ordered PbS0.2Te0.2Se0.6 (space group #44) by r²SCAN (remark: doubtful) => electron effective mass 0.18 m₀
ordered Ga0.4Al0.6P0.2As0.8 (space group #44) by r²SCAN => electron effective mass 0.19 m₀
BiSbSTe2 (space group #8) by SCAN => electron effective mass 0.20 m₀
In3Al2B3P8 (space group #16) by PBEsol => electron effective mass 0.36 m₀
WSSe (space group Pnnm), sheet, 1 layer by rev-vdW-DF2 (remark: doubtful) => electron effective mass 0.33 m₀
BaSb2O4 (space group #12) by PBEsol+D3 => electron effective mass 2.51 m₀
Mg2Sn2GeO8 (space group #5) by WC => electron effective mass 0.28 m₀
ordered Cd0.8Hg0.2Te (space group #8) by WC => electron effective mass 0.03 m₀
ordered AlAs0.6P0.2Sb0.2 (space group #8) by PBEsol (remark: doubtful) => electron effective mass 0.32 m₀
HfZr2Se3S3 (space group #8) by rev-vdW-DF2 (remark: doubtful) => electron effective mass 0.52 m₀
Fr2NaAgS2 (space group #12) by PBEsol => electron effective mass 0.38 m₀
ZrTiSnS6 (space group R3) by r²SCAN+D3(BJ) => electron effective mass 0.77 m₀
LuAlH6 (space group Fm-3m) by mTASK => electron effective mass 0.90 m₀
Sr3In3SnGe2H3 (space group #146) by r²SCAN => electron effective mass 0.26 m₀
Sn2SiSeS3 (space group #8) by r²SCAN => electron effective mass 0.57 m₀
Ge4Se7O (space group #1) by r²SCAN => electron effective mass 0.70 m₀
ZnTe (space group #166), two-dimensional structure, 3L by rVV10 => electron effective mass 0.07 m₀
Pb6Se5Te (space group #12) by PBEsol (remark: doubtful: the gap is so narrow that the bands may be inverted) => electron effective mass 0.11 m₀
ordered ZnAl1.5Ga0.5Se4 (space group #166) by HSE06 => electron effective mass 0.25 m₀
MnSn4TeSe4 (space group I4/m) by r²SCAN (remark: doubtful) => electron effective mass 0.25 m₀
Cs2NbSeCl5 (space group I4mm) by MS2 => electron effective mass 2.63 m₀
ordered In0.2Ga0.8P (space group #119) by PBEsol => electron effective mass 0.17 m₀
Rb2GeClIBr2 (space group #71) by HSE06 => electron effective mass 0.14 m₀
K4TlInCl6 (space group #12) by PBEsol => electron effective mass 0.56 m₀